Calculated properties

Formula & Theory & Remark & Result \\
\hline
BaSnO$_{3}$(110)/SiO$_{2}$(100) [I-42d] junction & r2SCAN+rVV10 & - & shortest interfacial contact distance 1.61 Å \\
a-Al$_{2}$O$_{3}$ covered by crystalline Mo, interfacial oxygen 2 nm⁻² & r2SCAN with HSE06 band edges & a learned potential made the glass; doubtful & hole Schottky barrier 4.149 eV \\
GaP(100)/BaTe$_{3}$(001) junction & r2SCAN+rVV10 & - & work of separation 1.63 J/m²; shortest interfacial contact distance 2.47 Å; interface dipole Δ 0.63 eV \\
KTaO$_{3}$/K$_{0.5}$Na$_{0.5}$TaO$_{3}$ interface on a (001) PbTiO$_{3}$ substrate & a dielectric-dependent hybrid with spin–orbit coupling & - & valence band offset (KTaO$_{3}$ relative to K$_{0.5}$Na$_{0.5}$TaO$_{3}$) -0.011 eV; calculated band gap E$_{g}$ of KTaO$_{3}$ 3.826 eV; calculated band gap E$_{g}$ of K$_{0.5}$Na$_{0.5}$TaO$_{3}$ 3.955 eV \\